compound & case & theory & remark & ω_harm [cm-1] & vibrational wavenumber in the harmonic approximation with hydrogen exchanged for deuterium [cm-1] \\
\hline
cubic (zinc-blende) ZnS(110) with H2S adsorbed two-thirds molecularly and one-third dissociatively as SH and H, at one molecule per surface Zn site & band of the symmetric Si-C stretch of CH3 bonded to Si (one mode per cell) at the reacting site after the step S-H* + SiMe3(NMe2) → S-SiMe3* + HNMe2, slab model with a cell area of 1.2 nm² & r2SCAN+rVV10 & the product may have lower forms & 628 & 558 \\